Computed values

Crystal	Symmetry	System	Functional	Work function [eV]
HfZr$_{5}$N$_{6}$(10$\bar{1}$) slab	C2/m	-	r²SCAN	2.15
NdFeRu	Imma	(013) surface	r²SCAN	3.24
Mn2Rh	Cmcm	(010) surface	r²SCAN	4.24
CuCrZrSe$_{4}$(010) slab	Imma	-	r²SCAN	5.09
Ta3Al2Si4	C2	(20-1) surface	r²SCAN	4.27
Fe$_{2}$MnGa(100) slab	I4/mmm	-	r²SCAN	4.01
NdCI(001) slab	C2/m	-	r2SCAN+rVV10	4.66
SrAu2Cd5	Immm	(110) surface	r²SCAN	3.14
Cd$_{2}$Ge$_{2}$Sb$_{3}$N(100) slab	C2	-	PBEsol	4.59
Mo3Ir	Pm-3n	(100) surface	r²SCAN	4.50
BaAg2In5	Immm	(101) surface	r²SCAN	3.39
Ag$_{3}$Sb(021) slab	Pmmn	-	r²SCAN	4.48